DFT results

## Y$_{2}$MgSe$_{3}$ (I4/mmm)
r²SCAN results
reflectance dip wavelength: 480 nm
reflectance at the dip: 12 %

## SrRhZn$_{3}$ (P4/nmm)
r²SCAN results
reflectance dip wavelength: 400 nm
reflectance at the dip: 39 %

## Sc$_{6}$PS$_{5}$ (C2/m)
r²SCAN results
reflectance dip wavelength: 460 nm
reflectance at the dip: 5 %

## La$_{2}$YP$_{3}$ (P$\bar{3}$m1)
r²SCAN+rVV10 results
reflectance dip wavelength: 500 nm
reflectance at the dip: 31 %

## YGaGe (I4$_{1}$md)
r²SCAN results
reflectance dip wavelength: 410 nm
reflectance at the dip: 42 %

## Hf$_{2}$TaNi$_{9}$ (P4/mmm)
r²SCAN results
reflectance dip wavelength: 490 nm
reflectance at the dip: 59 %

## Sc$_{3}$Ru (Pnma)
r²SCAN results
reflectance dip wavelength: 600 nm
reflectance at the dip: 49 %

## Rh$_{7}$Pt$_{3}$ (C2/m)
r²SCAN results
reflectance dip wavelength: 400 nm
reflectance at the dip: 74 %

## MgPd$_{2}$Al (Fm$\bar{3}$m)
r²SCAN results
reflectance dip wavelength: 420 nm
reflectance at the dip: 27 %

## Sc$_{3}$Ni$_{2}$Ga$_{9}$ (Immm)
r²SCAN results
reflectance dip wavelength: 410 nm
reflectance at the dip: 52 %

## CaCuAg$_{2}$Al$_{2}$ (Cmmm)
r²SCAN results
reflectance dip wavelength: 580 nm
reflectance at the dip: 56 %

## La$_{6}$InGa$_{5}$ (Immm)
r²SCAN results
reflectance dip wavelength: 630 nm
reflectance at the dip: 58 %

## LaNi$_{2}$Bi$_{2}$ (P4/nmm)
r²SCAN results
reflectance dip wavelength: 440 nm
reflectance at the dip: 41 %

## Hf$_{5}$TaRu$_{4}$ (P4/mmm)
r²SCAN results
reflectance dip wavelength: 430 nm
reflectance at the dip: 45 %

## La$_{2}$Mg$_{15}$Zn$_{2}$ (R$\bar{3}$m)
r²SCAN results
reflectance dip wavelength: 470 nm
reflectance at the dip: 67 %

## potassium cerium fluoride K3CeF8 (Pm-3m)
r²SCAN results
reflectance dip wavelength: 530 nm
reflectance at the dip: 1 %

## LaIr2GaGe (P4/nmm)
r²SCAN results
reflectance dip wavelength: 620 nm
reflectance at the dip: 44 %

## Y$_{5}$PS$_{5}$ (C2/m)
r²SCAN results
reflectance dip wavelength: 610 nm
reflectance at the dip: 5 %

## VFeCu (Cmcm)
r²SCAN results
reflectance dip wavelength: 490 nm
reflectance at the dip: 50 %

## C15 TiCo2 (Fd-3m)
r²SCAN results
reflectance dip wavelength: 550 nm
reflectance at the dip: 52 %

## Cs$_{2}$KAg$_{2}$Br$_{7}$ (I4/mmm)
r²SCAN+rVV10 results
reflectance dip wavelength: 460 nm
reflectance at the dip: 2 %

## Li$_{2}$Si (R$\bar{3}$m)
r²SCAN results
reflectance dip wavelength: 460 nm
reflectance at the dip: 17 %

## Y$_{3}$Ni$_{2}$IrIn$_{3}$ (P$\bar{6}$2m)
r²SCAN results
reflectance dip wavelength: 580 nm
reflectance at the dip: 48 %

## Ti2CTe (R3m)
r²SCAN results
reflectance dip wavelength: 400 nm
reflectance at the dip: 40 %

## Ti5Ga (P-62m)
r²SCAN results
reflectance dip wavelength: 400 nm
reflectance at the dip: 50 %

## Sr$_{2}$CuAl (Amm2)
r²SCAN results
reflectance dip wavelength: 550 nm
reflectance at the dip: 53 %

## CaPtInSn (C2/m)
r²SCAN results
reflectance dip wavelength: 530 nm
reflectance at the dip: 50 %

## Ba$_{2}$SbO$_{4}$ (I4/mmm)
r²SCAN results
reflectance dip wavelength: 610 nm
reflectance at the dip: 5 %

## Mg$_{3}$RhAg$_{2}$In$_{3}$ (P$\bar{6}$2m)
r²SCAN results
reflectance dip wavelength: 520 nm
reflectance at the dip: 60 %

## Tl3(SeH)4 (P-1)
r²SCAN+rVV10 results
reflectance dip wavelength: 500 nm
reflectance at the dip: 18 %

## CaLa2Pt4Ga3 (P-4m2)
r²SCAN results
reflectance dip wavelength: 410 nm
reflectance at the dip: 37 %

## Ru$_{4}$GaAl$_{3}$ (Pmmm)
r²SCAN results
reflectance dip wavelength: 550 nm
reflectance at the dip: 22 %